Task: estimate the DFT-r2SCAN result for Sc5Pd6Ga (Immm).
Answer: absorption cross section per unit volume of a small sphere in water from 400 to 700 nm 28 μm²/μm³ and absorption cross section per unit volume of a small sphere in water from 700 to 1350 nm 6.0 μm²/μm³

Task: estimate the DFT-r2SCAN result for Ag$_{5}$Al intermetallic (Pmmn).
Answer: absorption cross section per unit volume of a small sphere in water from 400 to 700 nm 27 μm²/μm³ and absorption cross section per unit volume of a small sphere in water from 700 to 1350 nm 0.99 μm²/μm³

Task: estimate the DFT-r2SCAN result for Al$_{4}$IrNiY$_{2}$ (Amm2).
Answer: absorption cross section per unit volume of a small sphere in water from 400 to 700 nm 18 μm²/μm³ and absorption cross section per unit volume of a small sphere in water from 700 to 1350 nm 5.7 μm²/μm³

Task: estimate the DFT-r2SCAN result for Ba5Mg4Zn (P4/mmm).
Answer: absorption cross section per unit volume of a small sphere in water from 400 to 700 nm 29 μm²/μm³ and absorption cross section per unit volume of a small sphere in water from 700 to 1350 nm 11 μm²/μm³

Task: estimate the DFT-r2SCAN result for ZrBi (Cmcm).
Answer: absorption cross section per unit volume of a small sphere in water from 400 to 700 nm 12 μm²/μm³ and absorption cross section per unit volume of a small sphere in water from 700 to 1350 nm 4.1 μm²/μm³

Q: What does DFT-r2SCAN give for TbNi10Si2 (P4/nmm)?
A: The absorption cross section per unit volume of a small sphere in water from 400 to 700 nm is 15 μm²/μm³ and the absorption cross section per unit volume of a small sphere in water from 700 to 1350 nm is 4.5 μm²/μm³.

Task: estimate the r2SCAN+rVV10 result for Ca$_{2}$GaSbP (P2$_{1}$/m).
Answer: absorption cross section per unit volume of a small sphere in water from 400 to 700 nm 9.5 μm²/μm³ and absorption cross section per unit volume of a small sphere in water from 700 to 1350 nm 3.2 μm²/μm³

Q: What does DFT-r2SCAN give for TbCu4Ag (F-43m)?
A: The absorption cross section per unit volume of a small sphere in water from 400 to 700 nm is 20 μm²/μm³ and the absorption cross section per unit volume of a small sphere in water from 700 to 1350 nm is 7.5 μm²/μm³.

Task: estimate the DFT-r2SCAN result for CaPd2Zn4 (P42/mnm).
Answer: absorption cross section per unit volume of a small sphere in water from 400 to 700 nm 22 μm²/μm³ and absorption cross section per unit volume of a small sphere in water from 700 to 1350 nm 5.9 μm²/μm³

Q: What does DFT-r2SCAN give for VRuRhGa intermetallic (F-43m)?
A: The absorption cross section per unit volume of a small sphere in water from 400 to 700 nm is 7.3 μm²/μm³ and the absorption cross section per unit volume of a small sphere in water from 700 to 1350 nm is 2.6 μm²/μm³.

Task: estimate the r2SCAN+U result for Sr4Fe3O10 (I4/mmm).
Answer: absorption cross section per unit volume of a small sphere in water from 400 to 700 nm 14 μm²/μm³ and absorption cross section per unit volume of a small sphere in water from 700 to 1350 nm 15 μm²/μm³

Q: What does DFT-r2SCAN give for LaScAu$_{4}$In$_{2}$ intermetallic (R-3m)?
A: The absorption cross section per unit volume of a small sphere in water from 400 to 700 nm is 23 μm²/μm³ and the absorption cross section per unit volume of a small sphere in water from 700 to 1350 nm is 3.8 μm²/μm³.

Q: What does DFT-r2SCAN give for La2Pd3PtSi4 (P-4m2)?
A: The absorption cross section per unit volume of a small sphere in water from 400 to 700 nm is 23 μm²/μm³ and the absorption cross section per unit volume of a small sphere in water from 700 to 1350 nm is 7.1 μm²/μm³.

Q: What does DFT-r2SCAN give for Li5Au6Sn (Immm)?
A: The absorption cross section per unit volume of a small sphere in water from 400 to 700 nm is 14 μm²/μm³ and the absorption cross section per unit volume of a small sphere in water from 700 to 1350 nm is 2.9 μm²/μm³.

Task: estimate the DFT-r2SCAN result for La2Ni2Cu3 (C2/m).
Answer: absorption cross section per unit volume of a small sphere in water from 400 to 700 nm 17 μm²/μm³ and absorption cross section per unit volume of a small sphere in water from 700 to 1350 nm 4.7 μm²/μm³

Q: What does DFT-r2SCAN give for Zr$_{5}$Ru$_{4}$Al intermetallic (P4/mmm)?
A: The absorption cross section per unit volume of a small sphere in water from 400 to 700 nm is 10 μm²/μm³ and the absorption cross section per unit volume of a small sphere in water from 700 to 1350 nm is 4.1 μm²/μm³.

Q: What does DFT-r2SCAN give for LaRhIr intermetallic (Imma)?
A: The absorption cross section per unit volume of a small sphere in water from 400 to 700 nm is 13 μm²/μm³ and the absorption cross section per unit volume of a small sphere in water from 700 to 1350 nm is 2.7 μm²/μm³.

Task: estimate the DFT-r2SCAN result for LaRuPd$_{2}$Al$_{4}$ intermetallic (R-3m).
Answer: absorption cross section per unit volume of a small sphere in water from 400 to 700 nm 20 μm²/μm³ and absorption cross section per unit volume of a small sphere in water from 700 to 1350 nm 6.6 μm²/μm³

Task: estimate the DFT-r2SCAN result for SrPtZn$_{11}$ intermetallic (C2/m).
Answer: absorption cross section per unit volume of a small sphere in water from 400 to 700 nm 14 μm²/μm³ and absorption cross section per unit volume of a small sphere in water from 700 to 1350 nm 3.0 μm²/μm³

Q: What does DFT-r2SCAN give for ScAg$_{2}$Zn intermetallic (I-4m2)?
A: The absorption cross section per unit volume of a small sphere in water from 400 to 700 nm is 25 μm²/μm³ and the absorption cross section per unit volume of a small sphere in water from 700 to 1350 nm is 5.2 μm²/μm³.

Q: What does DFT-r2SCAN give for Ni8GeSi2 (Immm)?
A: The absorption cross section per unit volume of a small sphere in water from 400 to 700 nm is 23 μm²/μm³ and the absorption cross section per unit volume of a small sphere in water from 700 to 1350 nm is 4.0 μm²/μm³.

Task: estimate the DFT-r2SCAN result for Ba$_{2}$Zn$_{3}$In$_{2}$ intermetallic (C2/m).
Answer: absorption cross section per unit volume of a small sphere in water from 400 to 700 nm 18 μm²/μm³ and absorption cross section per unit volume of a small sphere in water from 700 to 1350 nm 6.4 μm²/μm³

Task: estimate the DFT-r2SCAN result for Ba2Pt6SnB (R-3m).
Answer: absorption cross section per unit volume of a small sphere in water from 400 to 700 nm 20 μm²/μm³ and absorption cross section per unit volume of a small sphere in water from 700 to 1350 nm 4.6 μm²/μm³

Task: estimate the DFT-r2SCAN result for FeRh$_{4}$ZnGa$_{2}$ intermetallic (P4/mmm).
Answer: absorption cross section per unit volume of a small sphere in water from 400 to 700 nm 12 μm²/μm³ and absorption cross section per unit volume of a small sphere in water from 700 to 1350 nm 4.8 μm²/μm³